{"compound": "ZnRhCoY2", "space_group": "Imm2, no. 44", "method": "r2SCAN meta-GGA", "calculated energy gap [eV]": 0.00}
{"compound": "PON3F2", "space_group": "P-1, no. 2", "method": "HSE06 hybrid DFT", "calculated energy gap [eV]": 6.38}
{"compound": "Ag2CsBr2F", "space_group": "P2_1/m, no. 11", "method": "HSE06 hybrid DFT", "calculated energy gap [eV]": 2.73}
{"compound": "Cd2SrSb2", "space_group": "P-3m1, no. 164", "method": "HSE06 hybrid DFT", "calculated energy gap [eV]": 0.64}
{"compound": "Sr3(AsO4)2", "space_group": "P21/c", "method": "HSE06 hybrid DFT", "calculated energy gap [eV]": 5.74}
{"compound": "Pu2Ce3O9", "space_group": "I-4m2, no. 119", "method": "HSE06 hybrid DFT", "calculated energy gap [eV]": 0.19}
{"compound": "Co3B7O13Cl", "space_group": "R3c", "method": "HSE06 hybrid DFT", "calculated energy gap [eV]": 4.94}
{"compound": "Al4Au3CuCa2", "space_group": "P-4m2, no. 115", "method": "r2SCAN meta-GGA", "calculated energy gap [eV]": 0.00}
{"compound": "SmCsGeSe4", "space_group": "P2_12_12_1, no. 19", "method": "HSE06 hybrid DFT", "remark": "4f levels left out", "calculated energy gap [eV]": 2.57, "measured": "band gap = 2.2 eV (orthorhombic)"}
{"compound": "Hg3NaCs4F12", "space_group": "Im-3m, no. 229", "method": "HSE06 hybrid DFT", "calculated energy gap [eV]": 0.00}
{"compound": "Co6Zn2Sr12O25", "space_group": "C2/m, no. 12", "method": "HSE06 hybrid DFT", "calculated energy gap [eV]": 1.42}
{"compound": "ZrCrSbO6", "space_group": "P4_2nm, no. 102", "method": "r2SCAN+U", "calculated energy gap [eV]": 2.93}
{"compound": "Fe8ZrMg3", "space_group": "R3m, no. 160", "method": "r2SCAN meta-GGA", "calculated energy gap [eV]": 0.00}
{"compound": "Al3La2", "space_group": "Cmce, no. 64", "method": "r2SCAN meta-GGA", "calculated energy gap [eV]": 0.00}
{"compound": "PtSrF6", "space_group": "R-3, no. 148", "method": "HSE06 hybrid DFT", "calculated energy gap [eV]": 4.96}
{"compound": "Pt5Rh6Ta", "space_group": "Cmmm, no. 65", "method": "r2SCAN meta-GGA", "calculated energy gap [eV]": 0.00}
{"compound": "Zn2Sr2Sb3", "space_group": "C2/m, no. 12", "method": "HSE06 hybrid DFT", "calculated energy gap [eV]": 0.39}
{"compound": "Al2CaGeO6", "space_group": "C2/c, no. 15", "method": "HSE06 hybrid DFT", "calculated energy gap [eV]": 5.24}
{"compound": "PdBi2F8", "space_group": "C2/m, no. 12", "method": "HSE06 hybrid DFT", "calculated energy gap [eV]": 3.74}
{"compound": "Y5Bi4Sb", "space_group": "I4/m", "method": "HSE06 hybrid DFT", "calculated energy gap [eV]": 0.00}
{"compound": "Pd3YAs2", "space_group": "P-3m1, no. 164", "method": "r2SCAN meta-GGA", "calculated energy gap [eV]": 0.00}
{"compound": "SrPd3Cu2", "space_group": "P6/mmm", "method": "r2SCAN meta-GGA", "calculated energy gap [eV]": 0.00}
{"compound": "Pa4NiO10", "space_group": "P-1, no. 2", "method": "HSE06 hybrid DFT", "calculated energy gap [eV]": 0.26}
{"compound": "UCs5O6", "space_group": "C2/m, no. 12", "method": "HSE06 hybrid DFT", "calculated energy gap [eV]": 0.80}